crystal	symmetry	case	functional	remark	result
Ta7Nb2Au4C6	P2/m	-	PBEsol	-	modulus of rigidity 100 GPa; E-modulus 263 GPa
Mn11ScGe11O33(BO3)	P1, No. 1	-	r²SCANh	-	calculated band-gap energy 2.34 eV
ScZr2N2	R-3m, No. 166	-	r2SCAN	-	bulk modulus B 171 GPa
LiLu2CuSe4	P2/m	(001) surface	r²SCAN+rVV10	-	ionization energy 5.29 eV
BaLa2Hf6N9	C2/m, No. 12	-	r2SCAN	-	net magnetization 0.00 Bohr magnetons per atom
Zn2ZrTiN4	Pc	-	HSEsol	-	net magnetization 0.00 Bohr magnetons per atom
Ba3Y2Ge3O12	Ia-3d, No. 230	-	r2SCAN	-	formation energy -2.84 eV/atom
Rb4CrSe4	P42/nmc	-	r²SCAN+rVV10	-	bulk modulus B 20 GPa
Mg2Ni2Ta2O9	Pbcn, No. 60	-	r²SCAN+U	the magnetic order is undecided	maximum local magnetic moment 1.68 Bohr magnetons; magnetization 0.00 T; min(E_non-FM) − EFM -1 meV per magnetic atom
MgTa2O6	P42/mnm	(110) surface	r2SCAN	-	surface energy per unit area 1.05 J/m2
V4Mo3Tc	Pmmm, No. 47	-	r2SCAN	-	bulk modulus B 239 GPa
V4Pd2C3	P-3m1, No. 164	-	LDA	-	volume per atom 10.4 Å3/atom